Simulation summary

Within r²SCAN+rVV10, TlBiHg2Br4 (Cm) is found to have a formation energy of -0.57 eV/atom.
Within r2SCAN meta-GGA, Sc2MnSi (Amm2) is found to have a resistivity times mean free path along worst axis of 51.5 ×10⁻¹⁶ Ω m² and a spin polarisation of current of 29 %.
Within r2SCAN meta-GGA, Ni5Pt2Ga2 intermetallic (No. 12) is found to have a magnetic moment of 0.23 μB/atom.
Within r2SCAN meta-GGA, Hf6NiSn2 intermetallic (No. 189) is found to have a resistivity times mean free path along worst axis of 53.4 ×10⁻¹⁶ Ω m².
Ba4GaTaO8 (Cmmm) was studied in r2SCAN meta-GGA, where its electron density of states mass equals 0.81 m_e, its effective density of conduction states at 300 K equals 1.8e+19 per cm³, its distance to the next conduction band equals 0.36 eV, its hole mass equals 2.3 m_e, its hole density of states mass equals 7.1 m_e and its effective density of valence states at 300 K equals 4.7e+20 per cm³.
Within r²SCAN+rVV10 shifted to the HSE06 gap, Ag3 Se2 Ta1 Te2 (No. 35) is found to have a refractive index at long wavelengths of 2.60, an electronic permittivity of 6.75, a refractive index at 589 nm of 2.91, a birefringence at long wavelengths of 0.066, a birefringence at 589 nm of 0.148 and an onset of direct absorption at 1 per μm of 2.51 eV.
η-W4Ni2C was studied in r2SCAN meta-GGA, where its unscreened plasma energy of free electrons equals 3.66 eV, its sunlight absorbed by an opaque piece equals 42 %, its daylight through a 10 nm film equals 17 % and its mean interband ε2 from 800 to 2500 nm equals 40.
tantalum tungsten oxide (Ta12WO33) (No. 5) was studied in r2SCAN meta-GGA, where its electron effective mass equals 0.80 m_e.